{"compound": "CsRbTl2Hg2S4", "space_group": "P2", "method": "HSE06 hybrid DFT", "remark": "doubtful: the cell and its end members may not have kept one structure", "mixing enthalpy with respect to P2/c CsTlHgS2 and P2/c RbTlHgS2 [meV/atom]": 1.684}